Simulation summary

r2SCAN+U gives ZnGeO$_3$ ilmenite an atomic volume of 9.9 Å^3/atom.
r2SCAN predicts that SmAgUO5 (R3m) has a density of 7.61 g/cm³ and an energy relative to competing phases of 70 meV atom⁻¹.